Compound & Space group & Theory & Result \\
\hline
SrAu5 & R32 & DFT-r2SCAN & occupation n_5d per Au atom 9.8; mean energy of the filled gold 5d states measured from the Fermi level -4.04 eV \\
CaIrGe2Si & I4mm & DFT-r2SCAN & small-sphere absorption in water over the 400–700 nm range 17 μm²/μm³; small-sphere absorption in water over the 700–1350 nm range 4.0 μm²/μm³ \\
C₁₅H₁₁Cl₂NOS & P1̄ & r2SCAN+rVV10 & electron effective mass for density of states calculations 4.8 mₑ; effective density of states for electrons at T = 300 K 2.7e+20 cm^-3; energy offset of the second conduction band from the first 0.04 eV; effective mass (holes) 9.0 mₑ; valence-band density-of-states effective mass 10 mₑ; N_V (300 K) 8e+20 cm^-3 \\
Ge₅Se₆ & C2/m & DFT-r2SCAN & interband contribution to ε_2 at 0.5 eV 58; interband contribution to ε_2 at 0.75 eV 22; interband contribution to ε_2 at 1 eV 9.9; interband contribution to ε_2 at 1.25 eV 5.2; interband contribution to ε_2 at 1.5 eV 7.3; interband contribution to ε_2 at 2 eV 30 \\
La₂Rh₄PtAs₃ & P4̄m2 & DFT-r2SCAN & interband contribution to ε_2 at 3 eV 12; interband contribution to ε_2 at 5 eV 9.1 \\
K₈Sb₂Te & Immm & r2SCAN+rVV10 shifted to the HSE06 gap & RI (long-wavelength limit) 2.36; high-frequency dielectric constant ε_∞ 5.55; real refractive index (589 nm) 2.87; optical anisotropy Δn in the long-wavelength limit 0.039; double refraction for 589 nm light 0.215; direct absorption onset at α = 1 μm⁻¹ 1.41 eV \\
RbZnBP₂O₈ & P1̄ & DFT-r2SCAN & occupation n_4p per Rb atom 6.0; Rb 4p-band center vs. VBM (occupied states) -8.22 eV; occupation n_3d per Zn atom 9.9; Zn 3d-band center vs. VBM (occupied states) -3.50 eV; occupation n_2p per B atom 1.1; B 2p-band center vs. VBM (occupied states) -6.73 eV \\
Y3AuC & Pnma & DFT-r2SCAN & Bader volume averaged over Y sites 16.9 Å³; Bader volume averaged over Au sites 41.7 Å³; Bader volume averaged over C sites 20.6 Å³ \\
Ta₂FeB₂ & Cmmm & DFT-r2SCAN & principal EFG component V_zz at the B site -0.15 ×10²¹ V/m²; EFG asymmetry parameter η at the B site 0.21; modulus of the boron nuclear quadrupole coupling e²Qq/h 0.147 MHz; max. NQR freq. (B) 0.074 MHz \\
Fe₂Pd₆B & Fm3̄m & DFT-r2SCAN & occupation n_3d per Fe atom 6.3; mean energy of the filled iron 3d states measured from the Fermi level -3.98 eV; occupation n_4d per Pd atom 9.3; mean energy of the filled palladium 4d states measured from the Fermi level -3.46 eV; occupation n_2p per B atom 2.3; mean energy of the filled boron 2p states measured from the Fermi level -5.58 eV \\
Ti₃IrS₈ & R3̄m & r2SCAN+rVV10 & shear modulus μ 19.1 GPa; Young's modulus 49.2 GPa; negative ratio of transverse to axial strain 0.29; mass density 4.24 g/cm3; bulk modulus 32.8 GPa; elastic anisotropy index Aᵁ 6.6 \\
HgC₂NH₂I₂ & P1̄ & r2SCAN+rVV10 & Pugh's ratio B/G 1.99; longitudinal elastic wave velocity (v_l) 1.89 km/s; transverse acoustic velocity 1.04 km/s; Debye-averaged speed of sound 1.15 km/s; Debye characteristic temperature 124 K; theoretical minimum κ_L 0.29 W m⁻¹ K⁻¹ \\
Sr₂PdAuP₂ & P6̄m2 & DFT-r2SCAN & atomic volume 22.6 Å³/atom \\
CuInPoSe & I2₁2₁2₁ & r2SCAN+rVV10 & interband contribution to ε_2 at 3 eV 7.2; interband contribution to ε_2 at 5 eV 9.9 \\
LiCeBiS₄ & Imma & r2SCAN+rVV10 shifted to the HSE06 gap & calculated onset–gap separation (E_onset − E_gap) 0.24 eV; direct absorption onset at α = 10 μm⁻¹ 2.62 eV; linear absorption coefficient (direct transitions, 589 nm) 5.8 per μm; ideal solar cell efficiency for a 0.5 μm thick absorber with direct absorption only 23.8 % \\
NaLiCa₂Cl₆ & R3 & r2SCAN+rVV10 & average electron effective mass 0.49 mₑ \\